A Mg<sub>i</sub> center in zinc-blende boron phosphide (q = +2) was studied in PBEsol (remark: from a small supercell, whose images affect the defect strongly), where its d(Mg–B) for the 4 closest B atoms equals 2.08 Å, its Mg–B bond-stretching stiffness for each of the 4 B atoms closest to Mg equals 8.8 eV/Å², its d(Mg–P) for the 6 closest P atoms equals 2.38 Å and its Mg–P bond-stretching stiffness for each of the 6 P atoms closest to Mg equals 7.0 eV/Å².